Calculated properties

Compound; Space group; Case; Method; Remark; Result
AlNaSTe; #24; -; r2SCAN meta-GGA; -; "ρ 3.192 g/cm^3; average distance from each atom to its closest neighbor 2.498 Å; a-axis length 6.448 Å; b lattice parameter 6.874 Å; c lattice constant 9.841 Å; average nearest-neighbor distance around Na (CN = 4) 2.976 Å"
Cu2CaSe2; #164; -; DFT-LDA; -; elastic stiffness constant C44 -9.77 GPa
SnZnCuBa; #160; -; HSE06 hybrid DFT; -; formation enthalpy -0.3 eV/atom
MoN2; P-6m2; -; PBEsol+DMFT; -; "long-time d-shell moment in the paramagnet (maximum over sites) 0.031 μ_B; largest instantaneous d-electron local moment 1.664 μ_B"
ordered NaGaS0.5Se1.5; #5; -; r2SCAN meta-GGA; -; V/N 25 Å3/atom
Ti6SeO5; #189; (10-10) plane strained biaxially by -1%; r2SCAN+rVV10; -; "elastic strain energy 3.069 meV per atom; ⟨σ∥⟩ (tension positive) -4.698 GPa"
LaCo2B2; I4/mmm; -2% biaxial strain in the (001) plane; DFT (PBEsol); without LO-TO splitting; highest phonon wavenumber at q = 0 (without LO–TO splitting) 635 cm^-1
ordered Cd0.6Zn0.2Hg0.2Se0.8Te0.2; #8; -; HSEsol; -; theoretical band-gap energy 1.0 eV
ZnHgCdTe3; #156; -; DFT (PBEsol); -; "elastic stiffness constant C44 14.09 GPa; VRH Poisson's ratio 0.340; aggregate compressional wave velocity VP 3.160 km s⁻¹; S-wave velocity of the polycrystalline material 1.554 km s⁻¹; θD from the mean sound velocity 163.2 K"
Ta5NbC2N4; Amm2; -; MACE-MPA-0 (machine-learned potential); -; V/N 12 Å3/atom
K3SbTe4; #217; -; r2SCAN meta-GGA; -; theoretical lowest direct bandgap 0.656 eV
ordered InP0.75Sb0.25; #38; -; SOGGA; -; bulk elastic modulus 60 GPa